Simulation summary

## Si(111), with one OH on each top Si atom, after replacing 5.2 OH per nm² by Cl, reaction OH(surface) + 1/2 Cl2(g) → Cl(surface) + 1/2 O2(g) + 1/2 H2(g), 1.15 nm² cell
HSE06//r2SCAN+rVV10 results
remark: r2SCAN+rVV10 missed its lab check on metals
cumulative average reaction energy up to this coverage, starting from zero: 1.51 eV

## cubic niobium monocarbide (NbC) [Fm$\bar{3}$m, no. 225], vacancy-assisted Si migration, replacing niobium, with a niobium-site vacancy as its partner
RPBE on r2SCAN geometries results
remark: not checked against measurements; the ideal crystal is unstable in this method
binding energy of the solute–vacancy pair (positive values mean binding): 0.04 eV

## bare θ-TaN(0001), ending in Ta, ordered monolayer of the carboxylic acid C13H26O2 (R-COOH → RCOO* + ½ H2, R = dodecyl), 4.48 molecules per nm², 1 per cell
rev-vdW-DF2 results
remark: not checked against measurements; the uncoated surface has a lower, rebuilt form; a carboxylate has bent over, and binds through its carbon too
ΔE$_{rxn}$ per molecule (vs uncoated surface + gas, negative if favourable): -4.06 eV
areal reaction energy ΔE/A (uncoated surface and gas as reference, ΔE < 0 favorable): -18.2 eV/nm²

## amorphous In-Zn mixed oxide with a molar In-to-Zn ratio of 5:1, O atom (bonded to 3 In and 1 Zn; 3.48 Å from the defect) at interstitial H (charge +1; as a hydroxyl; nearest metals Zn at 2.5 Å, In at 2.6 Å, In at 2.6 Å, In at 3.0 Å and Zn at 3.2 Å)
HSE06 on r2SCAN geometries results
remark: such values missed their lab check; a learned potential made the glass
NQCC C_Q for ¹⁷O: 1.98 MHz

## monolayer of SnS-type SnSiSe$_2$ whose upper sublayer holds Si and Se and whose lower sublayer holds Sn and Se, in a form with the cell's two metals shifted opposite ways, on the polar form's lattice
r2SCAN results
remark: not checked against measurements; the gap closes away from the polar form, so it's sensitive to the k-mesh
E − E$_{polar}$: 222.75 meV per 4-atom cell

## Zn grain-boundary diffusion in fcc Rh along the Σ5 (210)[001] symmetric tilt boundary
r2SCAN results
remark: this method missed its lab check
energy barrier for migration along [001] of the pair formed by Zn on a Rh site and a Rh vacancy: 1.18 eV
energy barrier for migration along [1$\bar{2}$0] of the pair formed by Zn on a Rh site and a Rh vacancy: 1.44 eV
migration energy of the Zn interstitial or interstitialcy along [001]: 1.23 eV
migration energy of the Zn interstitial or interstitialcy along [1$\bar{2}$0]: 1.69 eV

## F-43m InSb containing 4.5×10²⁰ cm⁻³ of Te_Sb defects (3.12% of Sb sites), non-SOC calculation, ordered array of charge-neutral dopants, undoped r2SCAN+rVV10 cell parameters
HSE06 on r2SCAN geometries results
remark: not checked against measurements
rigid-band Fermi level above the CBM of the pristine host at the same electron density: 0.979 eV
rigid-band DOS at E$_F$ of the host at the same n-type carrier concentration: 2.5e+21 per eV per cm³

## fluorinated α-Al$_2$O$_3$(0001), θ(F) = 10.2 nm⁻², reaction Al(acnac)* + 2 F* → Al vacancy + AlF2(acnac)(g) (acnac = 4-iminopent-2-en-2-olate) at a top Al atom (originally bonded to 3 F and 3 O), reconstructed surface, 1.37 nm² cell
rev-vdW-DF2//r2SCAN+rVV10 results
remark: not checked against measurements; the surface has many rebuilt forms, and lower ones may exist
desorption energy (E$_{des}$) of the etch product: 4.84 eV

## CuAu-I ordered InGaAs2 [P-4m2], Sn on In's site next to a vacancy of As, In and Ga in alternate (001) planes (the real alloy is mostly random), charge 0
r2SCAN results
atoms-in-molecules (AIM) charge of one arsenic atom 4.9 Å from the defect's center: -0.68 e
atoms-in-molecules (AIM) charge of one arsenic atom 5.0 Å from the defect's center: -0.69 e
atoms-in-molecules (AIM) charge of one arsenic atom 5.1 Å from the defect's center: -0.69 e
atoms-in-molecules (AIM) charge of one indium atom 5.2 Å from the defect's center: 0.69 e
atoms-in-molecules (AIM) charge of one gallium atom 5.9 Å from the defect's center: 0.67 e

## ZrSiO4 [I41/amd], vacancy of O next to interstitial H, charge -2, spin 1/2, about C1 symmetry, nucleus: Si with 4 O at 1.59 to 1.64 Å, 3.23 Å from the atom with the most spin
r2SCAN on HSE06 geometries results
remark: the isotropic part lacks core polarization
²⁹Si isotropic hf coupling (A$_{xx}$ + A$_{yy}$ + A$_{zz}$)/3: -10.3 MHz
anisotropic ²⁹Si hyperfine constant b (A∥ = a + 2b): -0.87 MHz

## α-cristobalite SiO$_2$(101) at a single-silanol coverage of 4.9 groups/nm², etch step (*NH)2(*O)SiF + HF(g) + NH3(g) → (*NH)2SiF2 + *OH + NH3(g) (HF breaking the Si-O back bond, with NH3 as the proton's relay; NH in place of two of the site's O neighbours), computational cell spanning 1.63 nm² in the surface plane
RPBE//r2SCAN+rVV10 results
remark: r2SCAN+rVV10 missed its lab check on barriers; a higher saddle may lie on the way; the saddle covers only a later part of the step
saddle-point energy relative to the separated-reactant asymptote: 0.41 eV

## the aqueous cleavage of the Hf-O bond of Hf(OH)3-OHf(OH)3 (a cluster model of HfO2) by F⁻, 6 further explicit waters, etchant at 1 mol/L, an alternative to the lowest path found, a path on which the metal first binds the new group
PBE0-D3(BJ)/SMD//B3LYP-D4 results
remark: this method missed its lab check; the metal has fewer neighbors than in many solids, so may react far more easily than its film; the metal may hold too few waters; ωB97M-V's barriers on metals are below measured ones; forms with a further bridge, which can be much lower, were left out
maximum Gibbs energy rise from the reactants or any minimum to a later transition state at 25 °C: 57.0 kJ mol⁻¹